SiSn (space group F-43m) / MACE-MPA-0 (machine-learned potential) / energy difference ΔE with respect to the P3m1 phase: 2.86 meV atom⁻¹